Simulation summary

1. Co [P63/mmc, hexagonal], bound vacancy–phosphorus pair, ferromagnetic, P with 12 Co neighbors: PBEsol on rescaled RPBE geometries (remark: not checked against measurements) interstitial P–vacancy binding energy without zero-point correction (positive = attractive) 5.19 eV, Eb(P–vacancy) for interstitial P (positive = attractive, incl. RPBE ZPE) 5.23 eV
2. Ti2N [P42/mnm, tetragonal], P at a vacancy trap on the N sublattice, P coordinated by 6 Ti: RPBE on rescaled r2SCAN geometries (remark: not checked against measurements; the lowest interstitial has a host atom off its site, which may take a high barrier to reach; in the undisturbed crystal it would dissolve less, bind to vacancies more strongly and perhaps move faster) interstitial P–vacancy binding energy without zero-point correction (positive = attractive) 1.89 eV, vacancy trap binding energy for the phosphorus interstitial (attraction positive, r2SCAN ZPVE included) 1.88 eV